We ran r2SCAN meta-GGA on LuPd2Si [Pnma] and found that its bulk modulus is 145 GPa.
We ran r2SCAN meta-GGA on Al₃Sb₃Ti₄Zr₆ [P-62m, No. 189] and found that its bulk modulus is 117 GPa.
When Ga₃Pt₂Sc₂Sn [Cm, No. 8] is calculated with r2SCAN meta-GGA, the bulk modulus is 126 GPa.
When Nb₃Ti₂Zn₃ [Pmmm, No. 47] is calculated with r2SCAN meta-GGA, the bulk modulus is 139 GPa.
We ran r2SCAN meta-GGA on NiRhSc₂ [Fm-3m, No. 225] and found that its bulk modulus is 132 GPa.
When PbGe(PO4)2 [C2/c] is calculated with r2SCAN meta-GGA, the bulk modulus is 79 GPa.
When B₂Gd₃Ni₇ [P6₃/mmc, No. 194] is calculated with r2SCAN meta-GGA, the bulk modulus is 143 GPa.
When CdCu₂S₂Se₂Si [Fmm2, No. 42] is calculated with r2SCAN meta-GGA, the bulk modulus is 74 GPa.